First-principles data

crystal  space group  case  method  remark  result
aluminum nitride (AlN)  -  Si substitutional on Al (Si(Al))  DD-RSH-CAM  -  d_min(Si–N), q = -1 1.86 Å; distance of the Si atom from the lattice site, charge -1 0.07 Å
YAl3N4 (yttrium aluminum nitride)  Cm  interstitial Si (Si(i)), alloy with ordered site occupancies  DD-RSH-CAM  the guest may have taken a host atom's site; this charge state isn't settled  d_min(Si–N), q = +4 1.70 Å; d_min(Si–N), q = +3 1.70 Å
h-BN  P63/mmc  interstitial Si  HSE06 hybrid DFT  -  d_min(Si–N), q = +2 1.97 Å; d_min(Si–B), q = +1 2.16 Å; d_min(Si–N), q = 0 1.96 Å; d_min(Si–N), q = -1 1.95 Å; d_min(Si–B), q = -2 1.96 Å; d_min(Si–B), q = -3 1.98 Å